First-principles data

According to PBEsol, neutral As on the Sb site (next to 4 Ga) in monoclinic Ga3AlAs2Sb2 in Pm, #6 (relative to the pure elements, supercell of 32 atoms) has a defect formation enthalpy ΔHf of -0.44 eV.

According to rev-vdW-DF2, a neutral Pd monovacancy (next to 1 Al, 2 In and 9 Pd) in triclinic Pd8InAl2 in P-1, #2 (relative to the pure elements, supercell of 33 atoms) (remark: doubtful: it includes the strain energy of another functional's geometry) has a defect formation enthalpy ΔHf of 1.43 eV.

According to HSE06, the (001) surface of Ca4IrZn in C2/c (5.5 Å film) has a work function Φ of 2.72 eV.

At the HSEsol level, rhombohedral In3Al2N4As in R3m, #160 shows a DOS near EF (about ±0.2 eV) of 0.050 states/eV per atom.

At the r2SCAN level, orthorhombic Ca2Pb4TeSe3S2 in Pmm2, #25 shows an E_f of -1.16 eV/atom.

At the r2SCAN level, neutral C on the N site (site 2 of 3) in trigonal TaMo3CN3 in P3m1, #156 (supercell of 32 atoms) shows a DOS near EF (about ±0.4 eV) of 0.300 states/eV per atom.

According to r2SCAN, the (0 1 0) surface of monoclinic La6GeTe3S2 in C2/m, #12 (d_slab = 19.3 Å) has a theoretical band-gap energy of 0.00 eV.

According to PBEsol+DMFT, neutral Ga on the Pt site (site 1 of 3) in tetragonal Ca2MnPt4Ga3 in P-4m2, #115 (supercell of 30 atoms) has a largest lasting magnetic moment of any d shell in the paramagnetic regime of 3.840 Bohr magnetons and a largest instantaneous d-electron local moment of 3.942 Bohr magnetons.